DFT results

Q: What does HSE06 give for the (100) surface of Pb2HgF6 (Immm) (8.2 Å film)?
A: The electron affinity is 2.88 eV.

Task: estimate the HSE06 result for the (11-20) surface of Pb2CdSTe2 (P-3m1) (10.8 Å film).
Answer: electron affinity 3.59 eV

Task: estimate the PBEsol result for the (010) surface of GaAl2AsSb2 (Cm) (6.4 Å film).
Answer: electron affinity 4.76 eV

Q: What does HISS give for the (100) surface of Sr2CuOsO6 (I4/m) (8.0 Å film) (remark: doubtful: this k-mesh is coarse for a metal)?
A: The electron affinity is 4.39 eV.

Task: estimate the HSE06 result for the Ga₃NPAs(010) surface (#44) (d_slab = 7.4 Å).
Answer: electron affinity 4.26 eV

Q: What does SOGGA give for the KMg₂Cd₂As₃(11-20) surface (#166) (d_slab = 11.0 Å)?
A: The electron affinity is 3.68 eV.

Q: What does rVV10 give for a freestanding sheet of chromium selenide bromide (CrSeBr) (#156) (3-layer slab) (remark: doubtful)?
A: The electron affinity is 4.22 eV.

Q: What does r2SCAN+rVV10 give for the (110) surface of Ca3SiO4Br2 (P-1) (8.8 Å film)?
A: The electron affinity is 2.09 eV.

Q: What does mBEEF give for the (100) surface plane of dibismuth triselenide (Bi₂Se₃) (#11) (d_slab = 14.4 Å)?
A: The electron affinity is 4.62 eV.

Q: What does PBEsol give for the (110) surface plane of francium astatide (FrAt) (#221) (d_slab = 9.9 Å)?
A: The electron affinity is 2.29 eV.

Q: What does SCAN+rVV10 give for the (010) surface of FeSbSe (P21/c) (12.1 Å film)?
A: The electron affinity is 4.64 eV.

Task: estimate the HSE06 result for the (010) surface of MgCd2O3 (Cc) (5.2 Å film).
Answer: electron affinity 3.66 eV